At the r2SCAN meta-GGA level, a Zn atom (bonded to 4 O; 3.46 Å from the defect) at an O vacancy (charge +2; the missing O was bonded to 2 Ga and 2 Zn; nearest metals Zn at 2.1 Å, Ga at 2.5 Å, Ga at 2.6 Å, Ga at 2.6 Å and Zn at 2.7 Å) in amorphous gallium-zinc oxide (1:2 Ga:Zn) (remark: such values missed their lab check; a learned potential made the glass) shows a quadrupole coupling C_Q of ⁶⁷Zn of 32.6 MHz and a field-gradient asymmetry η of 0.82.
According to HSE06 on r2SCAN geometries, a Zn atom (bonded to 4 O; 2.97 Å from the defect) at interstitial H (charge -1; as a hydroxyl; nearest metals Zn at 2.3 Å, Zn at 2.4 Å, In at 2.8 Å, Zn at 3.0 Å and In at 3.0 Å) in amorphous In-Zn oxide (In:Zn = 1:2) (remark: such values missed their lab check; a learned potential made the glass; it may ionize in a larger cell; metals trap two of the electrons, and in HSE06 such forms are almost never as stable as charge +1) has a quadrupole coupling C_Q of ⁶⁷Zn of 28.2 MHz.
At the r2SCAN meta-GGA level, a Zn atom (bonded to 4 O; 2.40 Å from the defect) at interstitial H (charge +1; as a hydroxyl; nearest metals Zn at 2.3 Å, Zn at 2.4 Å, Zn at 2.6 Å, Zn at 2.7 Å and Zn at 2.8 Å) in amorphous indium-zinc oxide (1:5 In:Zn) (remark: such values missed their lab check; a learned potential made the glass; includes a lasting rearrangement of the glass) shows a quadrupole coupling C_Q of ⁶⁷Zn of -19.7 MHz and a field-gradient asymmetry η of 0.81.
At the LAK on r2SCAN geometries level, a Zn atom (bonded to 4 O; 3.54 Å from the defect) (the lower in coupling of 2 such) at an O vacancy (charge +2; the missing O was bonded to 1 In and 2 Zn; nearest metals Zn at 2.0 Å, In at 2.1 Å, Zn at 2.4 Å, Zn at 3.4 Å and Zn at 3.4 Å) in amorphous indium-zinc oxide (1:1 In:Zn) (remark: such values missed their lab check; a learned potential made the glass; includes a lasting rearrangement of the glass) shows a quadrupole coupling C_Q of ⁶⁷Zn of 16.0 MHz.
According to r2SCAN meta-GGA, a Zn atom (bonded to 4 O; 3.15 Å from the defect) at an O vacancy with one H 2.0 Å away (charge -1; as H on metal; the missing O was bonded to 1 In, 1 Ga and 1 Zn; the metals nearest to the vacant site are Zn at 1.6 Å, Ga at 1.7 Å, In at 2.3 Å, Zn at 3.4 Å and In at 3.4 Å) in amorphous In-Ga-Zn oxide (In:Ga:Zn = 5:1:6) (remark: such values missed their lab check; a learned potential made the glass; it may ionize in a larger cell; metals trap two of the electrons, and in HSE06 such forms are almost never as stable as charge +1) has a quadrupole coupling C_Q of ⁶⁷Zn of -17.3 MHz and a field-gradient asymmetry η of 0.65.
At the r2SCAN meta-GGA level, a Zn atom (bonded to 4 O; to 5 O without the defect; 3.22 Å from the defect) at interstitial H (charge -1; as a hydroxyl; nearest metals Zn at 2.6 Å, Zn at 2.6 Å, Zn at 2.6 Å, Ga at 2.7 Å and Zn at 2.7 Å) in amorphous In-Ga-Zn oxide (In:Ga:Zn = 1:3:6) (remark: such values missed their lab check; a learned potential made the glass; metals trap two of the electrons, and in HSE06 such forms are almost never as stable as charge +1; includes a lasting rearrangement of the glass) shows a quadrupole coupling C_Q of ⁶⁷Zn of 21.9 MHz and a field-gradient asymmetry η of 0.38.